Simulation summary

Ba2ZnAl4Si3 (P-4m2) was studied in r2SCAN, where its nearest neighbours (Al–Si) equals 2.62 Å, its nearest neighbours (Zn–Al) equals 2.62 Å and its nearest neighbours (Ba–Zn) equals 3.41 Å.
monoclinic Br3H2Tl (C2/c) was studied in r2SCAN+rVV10, where its nearest neighbours (H–Br) equals 1.53 Å and its nearest neighbours (Tl–Br) equals 3.23 Å.
triclinic O9Se3Y2 (P-1) was studied in r2SCAN, where its nearest neighbours (Se–O) equals 1.66 Å and its nearest neighbours (Y–O) equals 2.19 Å.
Within r2SCAN, hexagonal Y-Ni-In compound Y3Ni2In4 (P-6) is found to have a nearest neighbours (Ni–In) of 2.68 Å, a nearest neighbours (Y–Ni) of 2.86 Å and a nearest neighbours (In–In) of 2.97 Å.
hexagonal iridium silicide Ir2Si3 (P63/mmc) was studied in r2SCAN, where its nearest neighbours (Ir–Si) equals 2.39 Å.
orthorhombic Ti-Nb-Zn compound Ti5NbZn6 (Immm) was studied in r2SCAN, where its nearest neighbours (Ti–Zn) equals 2.77 Å and its nearest neighbours (Nb–Zn) equals 2.79 Å.
Within r2SCAN, La2Ir3AgSn4 (P-4m2) is found to have a nearest neighbours (Ir–Sn) of 2.58 Å, a nearest neighbours (Ag–Sn) of 2.70 Å and a nearest neighbours (La–Ir) of 3.46 Å.
Within r2SCAN, monoclinic Ge13PPtSi17 (Pm) is found to have a nearest neighbours (Si–P) of 2.27 Å, a nearest neighbours (Pt–Si) of 2.32 Å, a nearest neighbours (Si–Si) of 2.34 Å and a nearest neighbours (Ge–Si) of 2.38 Å.
Within r2SCAN+rVV10, NH4SCN (P21/c) is found to have a nearest neighbours (H–N) of 1.03 Å, a nearest neighbours (C–N) of 1.18 Å and a nearest neighbours (C–S) of 1.63 Å.
Within r2SCAN+rVV10, orthorhombic Ba7SeTe5 (Cmcm) is found to have a nearest neighbours (Ba–Te) of 3.39 Å and a nearest neighbours (Ba–Se) of 3.42 Å.
Within r2SCAN, monoclinic CuCmS2 (P21/c) is found to have a nearest neighbours (Cu–S) of 2.31 Å and a nearest neighbours (Cm–S) of 2.80 Å.
Within r2SCAN, TlBi2NpO8 (C2/m) is found to have a nearest neighbours (Np–O) of 1.88 Å, a nearest neighbours (Tl–O) of 2.02 Å and a nearest neighbours (Bi–O) of 2.13 Å.
Cs6Au2H3Cl (C2/m) was studied in r2SCAN+rVV10, where its nearest neighbours (Au–Au) equals 2.93 Å, its nearest neighbours (Cs–H) equals 2.96 Å and its nearest neighbours (Cs–Cl) equals 3.41 Å.
tetragonal Sr-La-Ag compound Sr3LaAg4 (P4/mmm) was studied in r2SCAN, where its nearest neighbours (La–Ag) equals 3.25 Å and its nearest neighbours (Sr–Ag) equals 3.36 Å.
Within r2SCAN+U, monoclinic CsFe2O16P5 (Pc) is found to have a nearest neighbours (P–O) of 1.48 Å, a nearest neighbours (Fe–O) of 1.93 Å and a nearest neighbours (Cs–O) of 3.14 Å.
cubic Zr-Ga compound Zr3Ga (Pm-3n) was studied in r2SCAN, where its nearest neighbours (Zr–Zr) equals 2.75 Å and its nearest neighbours (Zr–Ga) equals 3.07 Å.
C24H26N4S2 (P-1) was studied in r2SCAN+rVV10, where its nearest neighbours (C–H) equals 1.08 Å, its nearest neighbours (C–N) equals 1.31 Å, its nearest neighbours (C–C) equals 1.38 Å and its nearest neighbours (C–S) equals 1.72 Å.
Co3AlSi5 (C2/c) was studied in r2SCAN, where its nearest neighbours (Co–Si) equals 2.28 Å and its nearest neighbours (Co–Al) equals 2.34 Å.
rhombohedral Ca-Ag-Zn compound Ca4AgZn3 (R-3m) was studied in r2SCAN, where its nearest neighbours (Ca–Zn) equals 3.12 Å and its nearest neighbours (Ca–Ag) equals 3.17 Å.
monoclinic gadolinium palladium oxide Gd5Pd2O12 (C2/m) was studied in r2SCAN, where its nearest neighbours (Pd–O) equals 1.97 Å and its nearest neighbours (Gd–O) equals 2.30 Å.
AlCl3·6H2O (R-3c) was studied in r2SCAN+rVV10, where its nearest neighbours (O–H) equals 0.99 Å, its nearest neighbours (Al–O) equals 1.88 Å and its nearest neighbours (H–Cl) equals 2.02 Å.
orthorhombic barium palladium antimonide Ba3Pd2Sb3 (Cmcm) was studied in r2SCAN+rVV10, where its nearest neighbours (Pd–Sb) equals 2.69 Å, its nearest neighbours (Ba–Sb) equals 3.41 Å and its nearest neighbours (Ba–Pd) equals 3.47 Å.
Within r2SCAN, hexagonal zirconium silver carbide Zr4AgC3 (P63/mmc) is found to have a nearest neighbours (Zr–C) of 2.25 Å and a nearest neighbours (Zr–Ag) of 3.05 Å.
Within r2SCAN, hexagonal titanium ruthenium antimonide Ti6RuSb2 (P-62m) is found to have a nearest neighbours (Ti–Ru) of 2.50 Å and a nearest neighbours (Ti–Sb) of 2.83 Å.